DFT results

* electron-impact fragmentation of GaH3(OH2) gas into the anion GaH3⁻ and the cation H2O⁺: B2GP-PLYP-D3(BJ)//ωB97X-D3(BJ) (remark: not checked against measurements) reaction threshold energy from thermochemistry at 0 K 12.72 eV
* gas-phase DEA reaction TaF4(NH2) + e⁻ → TaF3(NH2) + F⁻: PBE0-D3(BJ)//ωB97X-D3(BJ) (remark: not checked against measurements) reaction threshold energy from thermochemistry at 0 K 2.88 eV
* H⁻ formation from gaseous V(O)H2 by electron-induced ion-pair dissociation, leaving V(O)H⁺: PBE0-D3(BJ)//ωB97X-D3(BJ) (remark: not checked against measurements) reaction threshold energy from thermochemistry at 0 K 9.96 eV
* the gas-phase ion-pair formation e⁻ + WF5(NHMe) → WF5⁻ + NHMe⁺ (rearranged) + e⁻: PBE0-D3(BJ)//ωB97X-D3(BJ) (remark: not checked against measurements) reaction threshold energy from thermochemistry at 0 K 7.08 eV
* the gas-phase dissociative electron attachment e⁻ + SiCl2(thf) → SiCl2⁻ + THF, thf: tetrahydrofuran: r2SCAN-D4//ωB97X-D3(BJ) (remark: not checked against measurements) reaction threshold energy from thermochemistry at 0 K -0.53 eV
* the gas-phase ion-pair formation e⁻ + ZnMe(OtBu) → Zn(OtBu)⁺ + CH3⁻ + e⁻: ωB97M-V//ωB97X-D3(BJ) (remark: not checked against measurements) reaction threshold energy from thermochemistry at 0 K 11.22 eV
* gas-phase dissociative ionization e⁻ + SiH2Et2 → SiHEt2 + H⁺ + 2 e⁻: r2SCAN-D4//ωB97X-D3(BJ) (remark: not checked against measurements) reaction threshold energy from thermochemistry at 0 K 17.37 eV
* gas-phase dissociative ionization e⁻ + Ta(NtBu)H2 → Ta(NtBu)H⁺ + H + 2 e⁻: PBE0-D3(BJ)//ωB97X-D3(BJ) (remark: not checked against measurements) reaction threshold energy from thermochemistry at 0 K 9.75 eV